orthorhombic cadmium zinc oxide (Cd₃Zn₄O₇) (No. 44) by SevenNet-0 (machine-learned potential) → isotropic shear modulus μ (Hill approximation) 28.95 GPa, E_Hill 80.08 GPa, VRH Poisson's ratio 0.383, aggregate compressional wave velocity V_P 5.080 km/s, transverse sound velocity v_t of the polycrystalline aggregate 2.211 km/s, Debye temperature from elastic constants 306.8 K